DFT results

| Compound | System | Functional | Remark | Reaction energy of the ligand's uptake [eV] |
|---|---|---|---|---|
| fluorinated monoclinic ZrO2(-111) surface at a F coverage of 18.0 nm⁻² | reaction Zr(acac)2* + F* + Sn(acac)2(g) → Zr(acac)3* + SnF(acac)(g) at a top Zr atom (originally bonded to 6 F; already out on the surface, 6.4 Å from its lattice site), with surface reconstruction, 1.33 nm² surface cell | ωB97M-V//r²SCAN+rVV10 | not checked against measurements; crowded by its periodic images; the surface has many rebuilt forms, and lower ones may exist; the surface is metastable, as it has a lower form | -0.32 |
| GaF3(01-12) at its fivefold site | reaction Ga(SCH3)* + F* + CH3SH(g) → Ga(SCH3)2* + HF(g) at a top Ga atom (originally bonded to 5 F), 2.01 nm² cell | rev-vdW-DF2//r²SCAN+rVV10 | not checked against measurements; a state may be metastable | -0.13 |